Computed values

crystal  space group  case  method  remark  maximum host-atom displacement [Å]
Cs2Cu3HfF12  R-3m  neutral native Cu interstitial, 36-site supercell  r2SCAN meta-GGA  not the ground state  1.556
Ti3MoSi4  Cmc2_1  neutral interstitial B, 32-site supercell  r2SCAN meta-GGA  -  0.270
SrAu2AgZn2  P-3m1  neutral native Au interstitial, 36-site supercell  r2SCAN meta-GGA  -  0.935
ilmenite-type NaMnCl3  -  neutral native Cl interstitial, 30-site supercell  r2SCAN meta-GGA  -  1.320
AuSb2F12  P-1  neutral interstitial Cu, 30-site supercell  r²SCAN+D3(BJ)  -  0.726
Fr2RuF6  P-3m1  neutral native Ru interstitial, 27-site supercell  r2SCAN meta-GGA  -  0.737
Sr2LaRh  Cm  neutral Rh interstitial, 36-atom cell  r2SCAN meta-GGA  -  0.123
ordered Ba0.25Ca0.75Pd2  P3m1  neutral interstitial N, 36-site supercell  r2SCAN meta-GGA  -  0.344
WMo3  Pm-3n  neutral H interstitial, 32-atom cell  r2SCAN meta-GGA  -  0.067
In4Al2NP5  Pm  neutral native P interstitial, 24-site supercell  r2SCAN meta-GGA  -  1.099
Mg2Au9Zn  P4/mmm  neutral interstitial B, 24-site supercell  r2SCAN meta-GGA  -  0.132
Zr3Ti3GaSb2  P-62m  neutral native Sb interstitial, 27-site supercell  r2SCAN meta-GGA  -  1.553